- single gas-phase pair of neutral Cl and Nb atoms, state: lowest found, energy reference: free atoms: scalar-relativistic LDA (remark: not checked against measurements) interatomic potential at 1.2 Å 46.77 eV, interatomic potential at 1.3 Å 28.42 eV, interatomic potential at 1.4 Å 16.52 eV, interatomic potential at 1.5 Å 8.622 eV, interatomic potential at 1.6 Å 3.375 eV, interatomic potential at 1.8 Å -2.235 eV
- an isolated pair of neutral Ca and Br atoms, lowest electronic state found, relative to the separate atoms: scalar-relativistic PBE0 (remark: not checked against measurements) interatomic potential at 1.2 Å 58.39 eV, interatomic potential at 1.3 Å 40.22 eV, interatomic potential at 1.4 Å 27.70 eV, interatomic potential at 1.5 Å 18.43 eV, interatomic potential at 1.6 Å 11.71 eV, interatomic potential at 1.8 Å 3.330 eV
- single gas-phase pair of neutral Ga and Ir atoms, state: lowest found, energy reference: free atoms: scalar-relativistic ωB97M-V (remark: not checked against measurements; lacks spin-orbit coupling, which matters here) interatomic potential at 1 Å 177.2 eV, interatomic potential at 1.1 Å 110.9 eV, interatomic potential at 1.2 Å 69.70 eV, interatomic potential at 1.3 Å 43.54 eV, interatomic potential at 1.4 Å 26.52 eV, interatomic potential at 1.5 Å 15.53 eV
- single gas-phase pair of neutral Kr and Ba atoms, state: lowest found, energy reference: free atoms: scalar-relativistic r²SCAN (remark: not checked against measurements) interatomic potential at 0.35 Å 7874.7 eV, interatomic potential at 0.4 Å 5396.5 eV, interatomic potential at 0.45 Å 3835.7 eV, interatomic potential at 0.5 Å 2831.5 eV, interatomic potential at 0.6 Å 1649.0 eV, interatomic potential at 0.7 Å 984.8 eV
- an isolated pair of neutral Na and W atoms, lowest electronic state found, relative to the separate atoms: scalar-relativistic MP2 (remark: not checked against measurements) interatomic potential at 0.3 Å 4947.4 eV, interatomic potential at 0.35 Å 3284.9 eV, interatomic potential at 0.4 Å 2274.1 eV, interatomic potential at 0.45 Å 1623.6 eV, interatomic potential at 0.5 Å 1179.6 eV, interatomic potential at 0.6 Å 641.2 eV
- single gas-phase pair of neutral Si and Te atoms, state: lowest found, energy reference: free atoms: scalar-relativistic MP2 (remark: not checked against measurements) interatomic potential at 2 Å -3.811 eV
- single gas-phase pair of neutral S and Au atoms, state: lowest found, energy reference: free atoms: scalar-relativistic PBE0 (remark: not checked against measurements) interatomic potential at 1.3 Å 31.48 eV, interatomic potential at 1.4 Å 18.73 eV, interatomic potential at 1.5 Å 10.44 eV, interatomic potential at 1.6 Å 5.082 eV, interatomic potential at 1.8 Å -0.411 eV, interatomic potential at 2 Å -2.288 eV
- an isolated pair of neutral Ne and S atoms, lowest electronic state found, relative to the separate atoms: scalar-relativistic MP2 (remark: not checked against measurements) interatomic potential at 2.4 Å 0.302 eV, interatomic potential at 2.6 Å 0.135 eV, interatomic potential at 2.8 Å 0.055 eV
- an isolated pair of neutral Ne and Na atoms, lowest electronic state found, relative to the separate atoms: scalar-relativistic Hartree-Fock (remark: not checked against measurements) interatomic potential at 0.8 Å 85.08 eV, interatomic potential at 0.9 Å 58.06 eV, interatomic potential at 1 Å 35.67 eV, interatomic potential at 1.1 Å 21.81 eV, interatomic potential at 1.2 Å 13.38 eV, interatomic potential at 1.3 Å 8.252 eV
- single gas-phase pair of neutral Nb and I atoms, state: lowest found, energy reference: free atoms: scalar-relativistic CCSD(T) (remark: not checked against measurements) interatomic potential at 1.4 Å 56.81 eV, interatomic potential at 1.5 Å 37.60 eV, interatomic potential at 1.6 Å 24.26 eV, interatomic potential at 1.8 Å 8.913 eV, interatomic potential at 2 Å 1.840 eV, interatomic potential at 2.2 Å -1.595 eV
- single gas-phase pair of neutral H and Au atoms, state: lowest found, energy reference: free atoms: scalar-relativistic Hartree-Fock (remark: not checked against measurements) interatomic potential at 0.7 Å 40.42 eV, interatomic potential at 0.8 Å 22.53 eV, interatomic potential at 0.9 Å 12.22 eV, interatomic potential at 1 Å 6.144 eV, interatomic potential at 1.1 Å 2.530 eV, interatomic potential at 1.2 Å 0.407 eV
- single gas-phase pair of neutral Fe and Hf atoms, state: lowest found, energy reference: free atoms: scalar-relativistic PBE0 (remark: not checked against measurements) interatomic potential at 0.3 Å 10254.1 eV, interatomic potential at 0.35 Å 6798.1 eV, interatomic potential at 0.4 Å 4589.2 eV, interatomic potential at 0.45 Å 3178.8 eV, interatomic potential at 0.5 Å 2263.6 eV, interatomic potential at 0.6 Å 1212.9 eV
- an isolated pair of neutral Al and Ta atoms, lowest electronic state found, relative to the separate atoms: scalar-relativistic r²SCAN (remark: not checked against measurements) interatomic potential at 0.25 Å 8969.7 eV, interatomic potential at 0.3 Å 5686.0 eV, interatomic potential at 0.35 Å 3789.7 eV, interatomic potential at 0.4 Å 2633.4 eV, interatomic potential at 0.45 Å 1881.0 eV, interatomic potential at 0.5 Å 1363.0 eV
- single gas-phase pair of neutral Cr and Ni atoms, state: lowest found, energy reference: free atoms: scalar-relativistic Hartree-Fock (remark: not checked against measurements) interatomic potential at 1.2 Å 31.51 eV, interatomic potential at 1.3 Å 22.10 eV, interatomic potential at 1.4 Å 15.85 eV, interatomic potential at 1.5 Å 11.52 eV, interatomic potential at 1.6 Å 8.530 eV, interatomic potential at 1.8 Å 4.647 eV
- single gas-phase pair of neutral Ge and Tc atoms, state: lowest found, energy reference: free atoms: scalar-relativistic ωB97M-V (remark: not checked against measurements) interatomic potential at 0.3 Å 8673.1 eV, interatomic potential at 0.35 Å 5819.1 eV, interatomic potential at 0.4 Å 4030.9 eV, interatomic potential at 0.45 Å 2905.8 eV, interatomic potential at 0.5 Å 2124.7 eV, interatomic potential at 0.6 Å 1113.4 eV
- an isolated pair of neutral Ga atoms, lowest electronic state found, relative to the separate atoms: scalar-relativistic ωB97M-V (remark: not checked against measurements) interatomic potential at 2 Å -0.030 eV, interatomic potential at 2.2 Å -0.829 eV
- single gas-phase pair of neutral K and Sc atoms, state: lowest found, energy reference: free atoms: scalar-relativistic MP2 (remark: not checked against measurements) interatomic potential at 0.2 Å 7757.1 eV, interatomic potential at 0.25 Å 4986.7 eV, interatomic potential at 0.3 Å 3290.8 eV, interatomic potential at 0.35 Å 2254.9 eV, interatomic potential at 0.4 Å 1603.0 eV, interatomic potential at 0.45 Å 1170.5 eV
- single gas-phase pair of neutral Fe and Co atoms, state: lowest found, energy reference: free atoms: scalar-relativistic r²SCAN (remark: not checked against measurements; r2SCAN's free Co atom has a configuration that isn't the lowest in CCSD(T)) interatomic potential at 1.4 Å 5.619 eV, interatomic potential at 1.5 Å 2.261 eV, interatomic potential at 1.6 Å 0.289 eV, interatomic potential at 1.8 Å -1.467 eV, interatomic potential at 2 Å -1.963 eV
- single gas-phase pair of neutral Y and Re atoms, state: lowest found, energy reference: free atoms: scalar-relativistic LDA (remark: not checked against measurements; lacks spin-orbit coupling, which matters here) interatomic potential at 1.1 Å 132.0 eV, interatomic potential at 1.2 Å 79.82 eV, interatomic potential at 1.3 Å 47.33 eV, interatomic potential at 1.4 Å 26.93 eV, interatomic potential at 1.5 Å 14.20 eV, interatomic potential at 1.6 Å 6.457 eV
- single gas-phase pair of neutral K and I atoms, state: lowest found, energy reference: free atoms: scalar-relativistic PBE0 (remark: not checked against measurements) interatomic potential at 2 Å 4.040 eV, interatomic potential at 2.2 Å 0.259 eV, interatomic potential at 2.4 Å -1.805 eV, interatomic potential at 2.6 Å -2.858 eV
- single gas-phase pair of neutral He and Bi atoms, state: lowest found, energy reference: free atoms: scalar-relativistic PBE0 (remark: not checked against measurements; lacks spin-orbit coupling, which matters here) interatomic potential at 1.2 Å 13.03 eV, interatomic potential at 1.3 Å 8.908 eV, interatomic potential at 1.4 Å 6.249 eV, interatomic potential at 1.5 Å 4.527 eV, interatomic potential at 1.6 Å 3.410 eV, interatomic potential at 1.8 Å 2.218 eV
- single gas-phase pair of neutral Ca and Ru atoms, state: lowest found, energy reference: free atoms: scalar-relativistic LDA (remark: not checked against measurements) interatomic potential at 0.25 Å 9203.5 eV, interatomic potential at 0.3 Å 6123.4 eV, interatomic potential at 0.35 Å 4165.9 eV, interatomic potential at 0.4 Å 2890.8 eV, interatomic potential at 0.45 Å 2075.4 eV, interatomic potential at 0.5 Å 1527.8 eV
- single gas-phase pair of neutral Cr and Mo atoms, state: lowest found, energy reference: free atoms: scalar-relativistic ωB97M-V (remark: not checked against measurements) interatomic potential at 2 Å -0.859 eV
- single gas-phase pair of neutral B and In atoms, state: lowest found, energy reference: free atoms: scalar-relativistic PBE0 (remark: not checked against measurements) interatomic potential at 0.125 Å 11136.6 eV, interatomic potential at 0.15 Å 8112.0 eV, interatomic potential at 0.2 Å 4793.9 eV, interatomic potential at 0.25 Å 3024.5 eV, interatomic potential at 0.3 Å 1987.3 eV, interatomic potential at 0.35 Å 1361.0 eV
- an isolated pair of neutral Cu and Cs atoms, lowest electronic state found, relative to the separate atoms: scalar-relativistic MP2 (remark: not checked against measurements) interatomic potential at 1.4 Å 27.28 eV, interatomic potential at 1.5 Å 17.50 eV, interatomic potential at 1.6 Å 11.07 eV, interatomic potential at 1.8 Å 4.103 eV, interatomic potential at 2 Å 1.137 eV, interatomic potential at 2.2 Å -0.209 eV
- an isolated pair of neutral Tc and Au atoms, lowest electronic state found, relative to the separate atoms: scalar-relativistic LDA (remark: not checked against measurements) interatomic potential at 0.9 Å 420.3 eV, interatomic potential at 1 Å 255.4 eV, interatomic potential at 1.1 Å 157.7 eV, interatomic potential at 1.2 Å 98.38 eV, interatomic potential at 1.3 Å 61.54 eV, interatomic potential at 1.4 Å 38.46 eV
- an isolated pair of neutral P and V atoms, lowest electronic state found, relative to the separate atoms: scalar-relativistic ωB97M-V (remark: not checked against measurements) interatomic potential at 1.6 Å 1.684 eV, interatomic potential at 1.8 Å -1.412 eV, interatomic potential at 2 Å -2.364 eV
- isolated neutral N–N atom pair, state: lowest found, energy reference: free atoms: scalar-relativistic CCSD(T) (remark: not checked against measurements) interatomic potential at 0.25 Å 761.1 eV, interatomic potential at 0.35 Å 374.7 eV, interatomic potential at 0.4 Å 274.8 eV, interatomic potential at 0.45 Å 197.9 eV, interatomic potential at 0.5 Å 139.2 eV, interatomic potential at 0.6 Å 64.03 eV
- an isolated pair of neutral N and Se atoms, lowest electronic state found, relative to the separate atoms: scalar-relativistic PBE0 (remark: not checked against measurements) interatomic potential at 1.5 Å -3.157 eV
- single gas-phase pair of neutral Kr and Tl atoms, state: lowest found, energy reference: free atoms: scalar-relativistic CCSD(T) (remark: not checked against measurements; lacks spin-orbit coupling, which matters here) interatomic potential at 1.1 Å 170.5 eV, interatomic potential at 1.2 Å 113.5 eV, interatomic potential at 1.3 Å 77.06 eV, interatomic potential at 1.4 Å 53.15 eV, interatomic potential at 1.5 Å 37.07 eV, interatomic potential at 1.6 Å 26.08 eV
- single gas-phase pair of neutral Ni and Se atoms, state: lowest found, energy reference: free atoms: scalar-relativistic LDA (remark: not checked against measurements) interatomic potential at 0.25 Å 9740.3 eV, interatomic potential at 0.3 Å 6412.1 eV, interatomic potential at 0.35 Å 4272.7 eV, interatomic potential at 0.4 Å 2902.0 eV, interatomic potential at 0.45 Å 2049.9 eV, interatomic potential at 0.5 Å 1496.1 eV
- single gas-phase pair of neutral Zn and Os atoms, state: lowest found, energy reference: free atoms: scalar-relativistic r²SCAN (remark: not checked against measurements) interatomic potential at 0.35 Å 7954.9 eV, interatomic potential at 0.4 Å 5384.5 eV, interatomic potential at 0.45 Å 3777.5 eV, interatomic potential at 0.5 Å 2715.4 eV, interatomic potential at 0.6 Å 1435.1 eV, interatomic potential at 0.7 Å 779.2 eV